Simulation summary

Task: estimate the r2SCAN result for RuZn6 (space group Fm-3m).
Answer: lattice constant a 7.469 Å

Task: estimate the HSE06 result for HgPbSSe (space group No. 10).
Answer: computed band-gap energy 2.0 eV

Q: What does r2SCAN give for InGaAl2P2SbAs (space group No. 8)?
A: The average distance between Sb and its 4 nearest neighbours is 2.642 Å and the average distance between As and its 4 nearest neighbours is 2.517 Å.

Task: estimate the SOGGA result for a (010)-oriented ScAlTa2O8 surface (space group No. 65) (film 10.1 angstroms in thickness).
Answer: E_vac − E_CBM 4.8 eV

Q: What does HSE06 give for a substitutional Na impurity at the Te site (4-fold site) in Ga2Te5 (space group No. 87) (substitution level 1/20) (remark: doubtful: it includes the strain energy of another functional's geometry)?
A: The substitution energy is -0.8 eV.

Q: What does r2SCAN give for a slab model of the (110) surface of SrTl (approx. thickness 8 Å, Ba instead of the outermost Sr)?
A: The work function Φ is 2.8 eV.

Q: What does r2SCAN give for Ta6RhSb (space group No. 115)?
A: The density of states N(E) averaged over approximately E_F ± 0.4 eV is 0.695 states/eV per atom.

Q: What does HSE06 give for a (11-20)-oriented Ga2PSb surface (space group No. 156) (film 4.1 angstroms in thickness)?
A: The E_vac − E_CBM is 3.5 eV.

Task: estimate the HSE06 result for a substitutional S impurity at the Te site in FrKAg2Te2 (space group No. 164) (substitution level 1/8).
Answer: computed width of the largest electronic gap close to E_F 1.137 eV and computed highest occupied to lowest unoccupied eigenvalue gap 1.137 eV

Task: estimate the r2SCAN+rVV10 result for a substitutional P impurity at the Si site (site 1 of 2) in CsSiTe3 (space group No. 9) (substitution level 1/8) (remark: doubtful).
Answer: net magnetic moment of the simulation cell (spin only) 0.333 μ_B and highest spin magnetic moment among all atomic sites 0.070 μ_B

Task: estimate the LDA result for a (110)-oriented Ti2ZnAl surface (space group No. 123) (film 9.9 angstroms in thickness).
Answer: density of states N(E) averaged over approximately E_F ± 0.2 eV 1.252 states/eV per atom

Q: What does r2SCAN-L give for Hf3Au2CuAl3 (space group No. 157)?
A: The density of states N(E) averaged over approximately E_F ± 0.4 eV is 0.448 states/eV per atom.

Task: estimate the SOGGA11 result for the neutral Ba vacancy in Dion–Jacobson layered perovskite CsBa2Nb3O10 (32-atom host supercell) (remark: doubtful: the moment doesn't fit the electron count, so bands are partly filled on this k-mesh).
Answer: net magnetic moment of the simulation cell (spin only) 1.876 μ_B and highest spin magnetic moment among all atomic sites 0.397 μ_B

Q: What does r2SCAN give for a (110)-oriented TiIrZnGa surface (space group No. 216) (film 10.8 angstroms in thickness)?
A: The surface energy γ is 1.6 J m⁻².

Q: What does r2SCANh give for a substitutional Sb impurity at the Se site (site 4 of 4) in Mg3Pb4S3Se4 (space group No. 8) (substitution level 1/12)?
A: The computed highest occupied to lowest unoccupied eigenvalue gap is 0.000 eV.

Task: estimate the r2SCAN result for a substitutional Hg impurity at the Tl site in Tl3TaS4 (space group No. 217) (substitution level 1/12).
Answer: net magnetic moment of the simulation cell (spin only) 0.998 μ_B and highest spin magnetic moment among all atomic sites 0.320 μ_B